When Mg on Al's site in Al3Ti [I4/mmm] (the 2b Al site, D022 structure) is calculated with RPBE (remark: not checked against measurements), the relative formation energy of Mg (most stable site = 0) under extreme Al-rich conditions, at which a native defect forms at no energy cost is 1.13 eV, the relative formation energy of Mg (most stable site = 0) under extreme Ti-rich conditions, at which a native defect forms at no energy cost is 0.00 eV and the formation energy above that of the most favorable Mg site, for chemical potentials at the middle of their allowed range is 0.00 eV.
We ran RPBE on interstitial Mg in Ni2Al3 [P-3m1] (remark: not checked against measurements) and found that its relative formation energy of Mg (most stable site = 0) under extreme Ni-rich conditions, at which a native defect forms at no energy cost is 0.32 eV, its relative formation energy of Mg (most stable site = 0) under extreme Al-rich conditions, at which a native defect forms at no energy cost is 0.00 eV and its formation energy above that of the most favorable Mg site, for chemical potentials at the middle of their allowed range is 0.03 eV.
When Mg substituting for Rh (Mg_Rh) in AlRh [Pm-3m, #221] is calculated with PBEsol (remark: not checked against measurements), the relative formation energy of Mg (most stable site = 0) under extreme Rh-rich conditions, at which a native defect forms at no energy cost is 4.33 eV, the relative formation energy of Mg (most stable site = 0) under extreme Al-rich conditions, at which a native defect forms at no energy cost is 0.66 eV and the formation energy above that of the most favorable Mg site, for chemical potentials at the middle of their allowed range is 2.49 eV.
When Mg substituting for Zr (Mg_Zr) in Al3Zr [I4/mmm, #139] (ZrAl3 prototype, tI16) is calculated with r2SCAN (remark: not checked against measurements), the relative formation energy of Mg (most stable site = 0) under extreme Al-rich conditions, at which a native defect forms at no energy cost is 0.00 eV, the relative formation energy of Mg (most stable site = 0) under extreme Zr-rich conditions, at which a native defect forms at no energy cost is 2.58 eV and the formation energy above that of the most favorable Mg site, for chemical potentials at the middle of their allowed range is 0.71 eV.
When Mg on Cu's site in CuAl [C2/m] (the 4i Cu site whose nearest neighbor is Al at 2.38 Å, cell with β = 125°) is calculated with RPBE (remark: not checked against measurements), the relative formation energy of Mg (most stable site = 0) under extreme Cu-rich conditions, at which a native defect forms at no energy cost is 1.37 eV, the relative formation energy of Mg (most stable site = 0) under extreme Al-rich conditions, at which a native defect forms at no energy cost is 0.57 eV and the formation energy above that of the most favorable Mg site, for chemical potentials at the middle of their allowed range is 0.97 eV.
When Mg on Mo's site in Mo3Al [Pm-3n] is calculated with r2SCAN (remark: not checked against measurements), the relative formation energy of Mg (most stable site = 0) under extreme Mo-rich conditions, at which a native defect forms at no energy cost is 1.94 eV, the relative formation energy of Mg (most stable site = 0) under extreme Al-rich conditions, at which a native defect forms at no energy cost is 0.00 eV and the formation energy above that of the most favorable Mg site, for chemical potentials at the middle of their allowed range is 0.56 eV.